With r2SCAN+U, we obtain for LiPuBr5 (space group C2/c) a μ_0M_s of 0.18 T.